Calculated properties

We ran r²SCAN+rVV10 on AlSb(111)B (F-43m)/MoS<sub>2</sub>(0001) (P6<sub>3</sub>/mmc) and found that its work of separation is 0.258 J m⁻², its closest atomic contact across the interface is 3.63 angstrom and its interface dipole potential step ΔV is 0.000315 eV.
We ran r²SCAN+rVV10 on Pt(100) (Fm-3m)/PtGe(101) (Pnma) and found that its work of separation is 3.74 J m⁻², its closest atomic contact across the interface is 2.39 angstrom and its junction contact potential is 0.759 eV.